Computed values

With ωB97M-V/SMD//B3LYP-D4, we obtain for the aqueous cleavage of the Si-C bond of Si(OSiH3)3-CH3 (a cluster model of a low-k organosilicate) by F⁻ with NH4⁺ (3 further explicit waters, etchant at 1 mol/L, its parts already together, an alternative to the lowest path found, associative path) (remark: this method missed its lab check) a Gibbs energy barrier at 25 °C (largest rise from the reactants or any minimum reached first) of 182.3 kJ/mol.
Calculations on a Pb atom occupying a C lattice site (PbC) in 4H-silicon carbide (space group P6$_{3}$mc) (4H phase, 1×10^20 cm^-3 neutral defects on hexagonal C sites, average over crystal directions) with PBEsol (partly with r²SCAN force constants) + T-matrix and Boltzmann transport (remark: the same calculation in r2SCAN missed its lab check; from a small supercell, whose images affect the defect strongly) yield a reduction of the lattice thermal conductivity at 300 K of 73 % and an added thermal resistivity at 300 K of 6.2 m K/kW.
Calculations on a surface Zn atom (bonded to 3 O, and to O of the adsorbate; 1.6 Å below the adsorbate-free surface's top heavy atom) beside intact adsorbed acetic acid on bare amorphous InGaZnO$_{4}$ substrate (surface concentration Γ = 0.86 nm⁻²) with r²SCAN ΔSCF on r²SCAN+rVV10 geometries (remark: its lab check passed, but had no case like this; one small patch, and a learned potential made the glass; at best metastable, as a reacted form is lower) yield a core-level Zn 2p3/2 binding-energy shift (relative to the substrate's own line) of 0.25 eV, an initial-state part of the Zn 2p3/2 shift (relative to the substrate's own line) of 0.09 eV and a final-state (screening) part of the Zn 2p3/2 shift (relative to the substrate's own line) of 0.16 eV.
With r2SCAN meta-GGA, we obtain for Hf on Cu's site at the coherent twin boundary on (111) in Cu (space group Fm-3m) a Bader charge of Hf (on the site nearest the fault plane) of 1.56 e, a distance from Hf to its nearest atom (on the site nearest the fault plane) of 2.61 Å, a Bader charge of Hf (far from the fault) of 1.55 e, a distance from Hf to its nearest atom (far from the fault) of 2.608 Å and a relaxation volume (far from the fault) of 10.8 Å³.